1. Na2Te3Mo3O16 (No. 5), neutral oxygen vacancy (V_O) (site 6 of 8), supercell of 24 atoms: r²SCAN+rVV10 net spin moment of the cell 0.000 μB
2. Ba2SiO2S2 (No. 11), arsenic dopant on a sulfur site (As_S) (5-fold site), site fraction 1/8: PBEsol+D3(BJ) net spin moment of the cell 1 μB, largest spin moment on one atom 0.702 μB
3. CaTiGeO5 (No. 15), chlorine dopant on an oxygen site (Cl_O) (next to 1 Ge), site fraction 1/20: PBEsol net spin moment of the cell 0.944 μB, largest spin moment on one atom 0.207 μB
4. Zr3S2Se4 (P3m1), Sb substituting for Se (site 4 of 4), 1 in 16: TASK (remark: doubtful: the moment doesn't fit the electron count, so bands are partly filled on this k-mesh) net spin moment of the cell 0.585 μB, largest spin moment on one atom 0.145 μB
5. hafnium germanate (No. 15), bismuth dopant on a hafnium site (Bi_Hf), site fraction 1/4: SCAN+rVV10 net spin moment of the cell 0.957 μB, largest spin moment on one atom 0.226 μB
6. manganese gallium oxide (No. 82), neutral oxygen vacancy (V_O), supercell of 35 atoms: r2SCAN net spin moment of the cell 25 μB, largest spin moment on one atom 4.272 μB
7. copper metagermanate, chromium dopant on a copper site (Cr_Cu) in a sheet, site fraction 1/6: r2SCAN net spin moment of the cell 7 μB
8. Mg2HfO4 (No. 227), nitrogen dopant on an oxygen site (N_O), x_N = 3.12%: PBEsol net spin moment of the cell 0.998 μB, largest spin moment on one atom 0.481 μB